DFT results

When O_i near the SiO2/4H-SiC interface, polar (0001) and (000-1) faces (4.9 Å into the 4H-SiC from interface 2, the C face, (000-1), of 4H-SiC against SiO2, bonded to 1 C + 2 Si at charge +2, bonded to 3 Si at charge -2) is calculated with TASK (remark: one site in one model; the same calculation in HSE06 missed its lab check), the disproportionation energy U_eff for 2 D^q → D^(q+1) + D^(q−1), q = +1 is 0.16 eV, the disproportionation energy U_eff for 2 D^q → D^(q+1) + D^(q−1), q = 0 is 3.52 eV and the disproportionation energy U_eff for 2 D^q → D^(q+1) + D^(q−1), q = -1 is -1.47 eV.